formula  system  theory  remark  wave number (harmonic) [cm⁻¹]
alpha-cristobalite SiO<sub>2</sub> (101) surface carrying 4.9 × 10¹⁴ single silanols/cm²  band of the bend of OH bonded to Si (mixed with the Si-O stretch of OH bonded to Si; one mode per cell) at the reacting site before the step O-HfBr3* + H2S → O-HfBr2(SH)* + HBr (earlier: HfBr4 binds at O-H and loses Br as HBr), slab model with a cell area of 1.6 nm²  r²SCAN+rVV10  such values missed their lab check in r2SCAN+rVV10  895
β-Si3N4(0001) with 6.0 NH2 and 6.0 NH per nm²  band of the N-C stretch of CH3 bonded to N (mixed with the N-C stretch of CH2 bonded to C and N; C-C stretch of CH3 bonded to C; one mode per cell) at the reacting site after the step N-Hf(NH2)(NEtMe)2* + NH3 → N-Hf(NH2)2(NEtMe)* + HNEtMe (earlier: Hf(NEtMe)4 binds at N-H and loses NEtMe as HNEtMe, then NH3 replaces the grafted group's NEtMe with NH2, releasing HNEtMe), 1.5 nm² cell  r²SCAN+rVV10  such values missed their lab check in r2SCAN+rVV10; the product may have lower forms  1132